Al(C₂H₅)₂I adspecies on the Al termination of Al₃Ta(110)
functional: rev-vdW-DF2
remark: some starts fell apart, so it may be short-lived
shortest bond from adsorbate Al to surface Al: 2.70 Å
shortest bond from adsorbate Al to surface Ta: 2.77 Å
shortest bond from adsorbate C to surface Al: 2.13 Å
shortest bond from adsorbate I to surface Al: 2.79 Å
longest Al-C bond length within the adsorbate: 2.39 Å
longest C-C bond length within the adsorbate: 1.54 Å

atomic Al adsorbed on Al-terminated RuAl(100)
functional: rev-vdW-DF2
shortest bond from adsorbate Al to surface Al: 2.75 Å